First-principles data

Crystal, System, Method, Remark, EB(Zn 2p3/2) − EB(substrate Zn 2p3/2) [eV]
wurtzite ZnO(10-10) face after fluorination to 11.9 F atoms per nm², "surface Zn atom (bonded to 2 F and O, and to 2 F of the adsorbate; 2.6 Å below the adsorbate-free surface's top heavy atom) beside reacted MoF6 (split into F5MoO (with O from the slab, on Zn) and F (on Zn)), at a coverage of 0.75/nm²", PBEsol ΔSCF on r2SCAN+rVV10 geometries, "its lab check passed, but had no case like this; the surface is metastable, as it has a lower form; other products may be lower", 0.84